At the MS2 level, MgZrIrIn intermetallic in F-43m, No. 216 (-3% uniaxial strain along [110]) shows an E_strained − E_unstrained of 7.066 meV atom⁻¹ and a uniaxial stress (tension positive) of -4.104 GPa.
At the PBEsol level, In3Al2AsSb4 in R3m (+1% biaxial strain in the (10-10) plane) shows an E_strained − E_unstrained of 1.611 meV atom⁻¹ and an average in-plane stress (tensile positive) of 0.855 GPa.
According to PET-MAD-S 1.6 (machine-learned potential), Al2AsIn2N3 in Pm, No. 6 (-2% biaxial strain in the (001) plane) has an E_strained − E_unstrained of 8.525 meV atom⁻¹ and an average in-plane stress (tensile positive) of -4.572 GPa.
At the PET-OMAD-S (machine-learned potential) level, MgCd2S3 in I-4m2 (+0.5% uniaxial strain along [001]) shows an E_strained − E_unstrained of 0.047 meV atom⁻¹ and a uniaxial stress (tension positive) of 0.130 GPa.
According to MACE-MPA-0 (machine-learned potential), HfAg5 in P4/mmm (+1% biaxial strain in the (001) plane) has an E_strained − E_unstrained of 0.171 meV atom⁻¹ and an average in-plane stress (tensile positive) of 0.128 GPa.
According to PET-MAD-S 1.6+D3(BJ) (machine-learned potential), cubic zinc telluride (+6.75% shear strain between [001] and [110]) has an E_strained − E_unstrained of 13.21 meV atom⁻¹ and a shear stress τ of 2.277 GPa.
According to r2SCAN, B2NP in Pmc21, No. 26 (+3.6% biaxial strain in the (001) plane) has an E_strained − E_unstrained of 40.44 meV atom⁻¹ and an average in-plane stress (tensile positive) of 19.51 GPa.
According to PBEsol, Al4C2SSe in I-4, No. 82 (+3.6% shear strain between [100] and [001]) has an E_strained − E_unstrained of 5.768 meV atom⁻¹ and a shear stress τ of 3.254 GPa.
At the Stillinger-Weber (force field) level, Cd4SSeTe2 in R3m (+1% biaxial strain in the (0001) plane) shows an E_strained − E_unstrained of 1.780 meV atom⁻¹ and an average in-plane stress (tensile positive) of 0.943 GPa.
At the optB88-vdW level, rutile germanium dioxide in P42/mnm, No. 136 (-2.25% biaxial strain in the (110) plane) shows an E_strained − E_unstrained of 18.67 meV atom⁻¹ and an average in-plane stress (tensile positive) of -13.96 GPa.
According to rigid-ion Morse (force field), BaNiO2 in Cmcm (+2.4% shear strain between [001] and [010]) (remark: doubtful: it relaxed to a cell whose proportions differ from the given one's by over 8%) has an E_strained − E_unstrained of 0.996 meV atom⁻¹ and a shear stress τ of 0.777 GPa.
According to PET-OMAD-S+D3(BJ) (machine-learned potential), wurtzite boron phosphide (+1.5% biaxial strain in the (10-10) plane) has an E_strained − E_unstrained of 6.635 meV atom⁻¹ and an average in-plane stress (tensile positive) of 6.058 GPa.
At the r2SCAN level, LiNaRaSe4Sn in I-4, No. 82 (+3.6% uniaxial strain along [001], other dimensions held) shows an E_strained − E_unstrained of 4.328 meV atom⁻¹ and a uniaxial stress (tension positive) of 1.242 GPa.
At the r2SCAN level, α-lithium iodate (+1.6% biaxial strain in the (0001) plane) shows an E_strained − E_unstrained of 2.502 meV atom⁻¹ and an average in-plane stress (tensile positive) of 1.828 GPa.
At the PBEsol level, MgCd4S2Se3 in Imm2 (-3% biaxial strain in the (001) plane) shows an E_strained − E_unstrained of 7.035 meV atom⁻¹ and an average in-plane stress (tensile positive) of -1.464 GPa.
According to r2SCAN, the indium aluminum antimonide InAl3Sb4 in Pmm2, No. 25 (+1.6% uniaxial strain along [100]) has an E_strained − E_unstrained of 1.887 meV atom⁻¹ and a uniaxial stress (tension positive) of 1.219 GPa.
According to HISS, Cu2GeS2Se in Imm2, No. 44 (+1% biaxial strain in the (001) plane, other dimensions held) has an E_strained − E_unstrained of 1.919 meV atom⁻¹ and an average in-plane stress (tensile positive) of 1.554 GPa.
At the MACE-MPA-0 (machine-learned potential) level, the lead tin telluride Pb4SnTe5 in R-3m, No. 166 (-2% biaxial strain in the (0001) plane) shows an E_strained − E_unstrained of 4.650 meV atom⁻¹ and an average in-plane stress (tensile positive) of -1.077 GPa.
According to PET-OMat-S (machine-learned potential), Al2SSe3Tl2 in P3m1, No. 156 (-3% biaxial strain in the (0001) plane) has an E_strained − E_unstrained of 13.99 meV atom⁻¹ and an average in-plane stress (tensile positive) of -3.293 GPa.
At the PBEsol+D3(BJ) level, orthorhombic mercuric oxide (+2% biaxial strain in the (001) plane) (remark: doubtful: it relaxed to a cell whose proportions differ from the given one's by over 8%) shows an E_strained − E_unstrained of 3.527 meV atom⁻¹ and an average in-plane stress (tensile positive) of 2.001 GPa.
According to GFN1-xTB (tight binding), the tin silicide SnSi5 in P3m1, No. 156 (+3% biaxial strain in the (0001) plane, other dimensions held) has an E_strained − E_unstrained of 20.25 meV atom⁻¹ and an average in-plane stress (tensile positive) of 4.134 GPa.
According to SCAN, AlAsB2P2 in I-4m2, No. 119 (+2% biaxial strain in the (001) plane) has an E_strained − E_unstrained of 9.078 meV atom⁻¹ and an average in-plane stress (tensile positive) of 4.757 GPa.
According to SevenNet-l3i5 (machine-learned potential), the lead tin sulfide Pb3SnS4 in C2/m, No. 12 (+0.75% biaxial strain in the (001) plane) has an E_strained − E_unstrained of 0.816 meV atom⁻¹ and an average in-plane stress (tensile positive) of 0.655 GPa.
According to mBEEF, TiSi3C4 in Amm2 (+2% biaxial strain in the (001) plane) has an E_strained − E_unstrained of 9.381 meV atom⁻¹ and an average in-plane stress (tensile positive) of 6.878 GPa.